Simulation summary

barium osmium oxide (BaOs2O6) in Fm-3m
functional: DFT (r2SCAN)
formation energy per atom: -1.56 eV atom⁻¹

Sn2ZnAu2Cu2Ni2Ba in P2_1/m
functional: DFT (r2SCAN)
formation energy per atom: -0.30 eV atom⁻¹

intermetallic TiV5GaAl in Cmmm
functional: DFT (r2SCAN)
formation energy per atom: -0.23 eV atom⁻¹

intermetallic La3Ru7 in P321
functional: DFT (r2SCAN)
formation energy per atom: -0.09 eV atom⁻¹

indium aluminum nitride (In2AlN2) in P4_2/mmc
functional: DFT (r2SCAN)
formation energy per atom: -0.34 eV atom⁻¹

V2Ti4LaSr4NaN12 in P4mm
functional: DFT-PBEsol
formation energy per atom: -1.33 eV atom⁻¹

Ti2N2S in P6_3/mmc
functional: DFT (r2SCAN)
formation energy per atom: -1.61 eV atom⁻¹

Ti2RuO7 in P21/c
functional: r²SCAN+rVV10
formation energy per atom: -2.35 eV atom⁻¹

silver beryllium tin sulfide (Ag2Be2SnS5) in C2
functional: r²SCAN+rVV10
formation energy per atom: -0.63 eV atom⁻¹

copper zirconium oxide (Cu2ZrO4) in P-1
functional: DFT (r2SCAN)
formation energy per atom: -1.96 eV atom⁻¹

copper tin phosphide (CuSnP) in P-3m1
functional: r²SCAN+rVV10
formation energy per atom: -0.04 eV atom⁻¹

CaScCF in P42/mmc
functional: DFT (r2SCAN)
formation energy per atom: -1.81 eV atom⁻¹